Calculated properties

* (001)-stacked superlattice of perovskite-structured BaTiO3 and BaZrO3, 2/2 cation-layer stacking, stress-free: HSE06 on r2SCAN+rVV10 geometries (remark: not checked against measurements) E_form from 0.5 perovskite-type BaTiO3 and 0.5 perovskite-type BaZrO3 18.9 meV per formula unit